DFT results

| formula | space group | case | functional | result |
|---|---|---|---|---|
| WMoGe2Si2 | C2/m | (110) surface plane, slab thickness = 9.1 Å | PET-OMat-S (machine-learned potential) | E_surf 1.71 J m⁻² |
| MgP2SnS6 | C2 | isolated sheet, 1L | rev-vdW-DF2 | ionization potential 5.93 eV |
| NaLiAl2O4 | C2221 | - | r²SCAN | average electron effective mass 0.47 mₑ |
| WMo3SeTe7 | P3m1 | V_Mo^0 (site 1 of 3), 36-atom host supercell, chemical potentials taken from the elemental phases | rVV10 | formation energy 3.02 eV |